Calculated properties

Q: What does LDA give for Zr₃VIn₂C₂ (#156)?
A: The near-Fermi-level density of states (DOS, window half-width ≈ 0.2 eV) is 0.404 states/eV per atom.

Q: What does PBEsol+SOC give for Zr₂As (#139)?
A: The near-Fermi-level density of states (DOS, window half-width ≈ 0.2 eV) is 0.620 states/eV per atom.

Task: estimate the HSE06 result for Mg₃RuNi₂In₃ (#189).
Answer: near-Fermi-level density of states (DOS, window half-width ≈ 0.2 eV) 0.364 states/eV per atom

Task: estimate the PBEsol result for ordered Ge₀.₂₅Si₀.₇₅ (#148) (uniaxial strain ε = +0.5% along [0001]).
Answer: near-Fermi-level density of states (DOS, window half-width ≈ 0.2 eV) 0.129 states/eV per atom, strain energy per atom 0.205 meV/atom and uniaxial tensile stress (negative in compression) 0.741 GPa

Q: What does SCAN+rVV10 give for WC-type molybdenum mononitride (applied [1-100]–[11-20] shear of +2.25%)?
A: The near-Fermi-level density of states (DOS, window half-width ≈ 0.2 eV) is 0.524 states/eV per atom, the mean carrier speed at the Fermi energy is 6.583 10⁵ m/s, the strain energy per atom is 3.735 meV/atom and the tangential stress is 5.256 GPa.

Task: estimate the PBEsol result for YAuP (P-6m2).
Answer: near-Fermi-level density of states (DOS, window half-width ≈ 0.2 eV) 0.513 states/eV per atom, mean carrier speed at the Fermi energy 4.783 10⁵ m/s, VRH shear modulus G 50.97 GPa, Hill-averaged Young's modulus 133.3 GPa, C11 211.2 GPa and C12 131.2 GPa

Q: What does MS-PBEl give for Pt₂CuAl₂ (#156) (in the Ni₂CuAl₂ lattice)?
A: The near-Fermi-level density of states (DOS, window half-width ≈ 0.2 eV) is 0.398 states/eV per atom.

Task: estimate the LDA result for Mg₂Sc₆C (#225) (in the Mg₂Sc₆O lattice) (remark: doubtful: the average over energy may be far from the value at the Fermi level itself, and can even change the other way).
Answer: near-Fermi-level density of states (DOS, window half-width ≈ 0.2 eV) 1.390 states/eV per atom

Q: What does LDA give for HfPtNi₂ (#123)?
A: The near-Fermi-level density of states (DOS, window half-width ≈ 0.2 eV) is 0.287 states/eV per atom and the mean carrier speed at the Fermi energy is 2.462 10⁵ m/s.

Q: What does MS-B86bl give for Ti3Si (Pm-3m) (remark: doubtful: the average over energy may be far from the value at the Fermi level itself, and can even change the other way)?
A: The near-Fermi-level density of states (DOS, window half-width ≈ 0.2 eV) is 1.080 states/eV per atom.

Task: estimate the HSE06 result for Pt₃Cu (#65).
Answer: near-Fermi-level density of states (DOS, window half-width ≈ 0.2 eV) 0.577 states/eV per atom

Q: What does PBEsol give for Mo₂Al₃ (#12)?
A: The near-Fermi-level density of states (DOS, window half-width ≈ 0.2 eV) is 0.654 states/eV per atom, the VRH shear modulus G is 70.76 GPa, the Hill-averaged Young's modulus is 186.0 GPa, the direction-averaged ω_p is 3.593 eV, the ρ_0λ averaged over transport directions is 13.81 10⁻¹⁶ Ω m² and the Hill-averaged Poisson ratio is 0.314.